First-principles data

* AuIn2Sb2 (space group P2/c), (001) surface, 11.4 Å film: PBE+D3(BJ) near-Fermi-level density of states (DOS, window half-width ≈ 0.2 eV) 0.332 states/eV per atom
* AuCuSn2 (010) (space group #44), 10.5 Å film: PBEsol near-Fermi-level density of states (DOS, window half-width ≈ 0.2 eV) 0.519 states/eV per atom
* NiW2 (001) (space group #139), 8.3 Å film: PBE near-Fermi-level density of states (DOS, window half-width ≈ 0.2 eV) 1.052 states/eV per atom
* rhombohedral Bi (space group R-3m): LDA (remark: doubtful) near-Fermi-level density of states (DOS, window half-width ≈ 0.2 eV) 0.077 states/eV per atom
* Se3Sn2Te3Zn2 (space group #8), 2D slab, 1 layer: PBE+D3(BJ) near-Fermi-level density of states (DOS, window half-width ≈ 0.2 eV) 0.335 states/eV per atom
* As2GeZn (space group #160): PBE near-Fermi-level density of states (DOS, window half-width ≈ 0.2 eV) 0.156 states/eV per atom, Fermi velocity averaged over the Fermi surface 4.834 10⁵ m/s
* NbSTe (space group #160), 2D slab, 2 layers: PBEsol (remark: doubtful: the k-mesh, or the interpolation on it, may be too coarse) near-Fermi-level density of states (DOS, window half-width ≈ 0.2 eV) 1.079 states/eV per atom
* GeSiW (100) (space group #65), 9.3 Å film: PBE near-Fermi-level density of states (DOS, window half-width ≈ 0.2 eV) 0.592 states/eV per atom